Simulation summary

crystal, functional, remark, result
CoSn₂/AlSb(110) interface, r2SCAN with HSE06 band edges, this method failed its lab check, electron barrier 1.02 eV; hole barrier 0.55 eV
cubic LuRh₂(100)/orthorhombic ZnGeN₂(010), r2SCAN+rVV10 with HSE06 band edges, this method failed a lab check: a barrier's change between two metals on one substrate, electron barrier 1.43 eV; hole barrier 1.84 eV
Ag(111) bonded to KCl(110) (rock salt type), r2SCAN+rVV10 with HSE06 band edges, -, electron barrier 2.83 eV
ScPd on AlSb(001), r2SCAN with HSE06 band edges, this method failed its lab check, electron barrier 0.72 eV; hole barrier 0.85 eV